Computed values

| compound | symmetry | functional | result |
|---|---|---|---|
| Tl3SbTeSe2 | Cm | r2SCAN+rVV10 | volume per atom 31.7 Å3/atom |
| rhombohedral calcium nickel fluoride CaNiF6 | R-3, No. 148 | r2SCAN+U | volume per atom 12.8 Å3/atom |
| rhombohedral ordered Na1.5Li0.5WO4 | R-3m, No. 166 | HSE | formation energy per atom -2.17 eV per atom |
| orthorhombic K3PdP2I | Cmmm, No. 65 | r2SCAN+rVV10 | magnetization M 0.00 μ_B/atom |
| K2Si5S11 | P1 | r2SCAN+rVV10 | volume per atom 24.0 Å3/atom |
| hexagonal antimony(V) chloride (SbCl5) | P63/mmc, No. 194 | rev-vdW-DF2 | magnetization M 0.00 μ_B/atom |
| tetragonal bismuth oxysulphide (Bi2O2S) | P4/nmm, No. 129 | optB86b-vdW | formation energy per atom -1.00 eV per atom |
| trigonal calcium europium beryllium oxide CaEuBe3O5 | P3, No. 143 | r²SCAN | ρ 4.21 g/cm^3; energy above the convex hull of competing phases 78 meV atom⁻¹; cohesive energy 5.95 eV per atom |